Computed values

Task: estimate the HISS result for Hg₄Se₅TeZn₂ (space group P3m1) (biaxially strained by +3% in the (101̄0) plane).
Answer: strain energy 13.60 meV/atom and average in-plane normal stress (+ tensile, − compressive) 2.410 GPa